Computed values

With HSE06, we obtain for a gallium atom occupying a silicon lattice site (GaSi) in tetragonal ZrNi2Si2 (I4/mmm) (10% Ga-doped) a density of states within about 0.4 eV of the Fermi energy of 0.407 states/eV per atom.
Calculations on orthorhombic Rb4Au2SbBi (Amm2) with HSE06 yield a theoretical largest spacing between adjacent energy levels near the Fermi level of 1.599 eV and a theoretical energy gap between occupied and unoccupied states of 1.599 eV.